First-principles data

compound & symmetry & system & functional & remark & defect formation enthalpy ΔH$_f$ [eV] \\
\hline
MoVS$_3$Se & Pmm2, no. 25 & neutral Mo$_{V}$ center (next to 2 S and 4 Se), 24-atom host supercell, chemical potentials taken from the elemental phases & LDA & doubtful: it includes the strain energy of another functional's geometry & -0.17 \\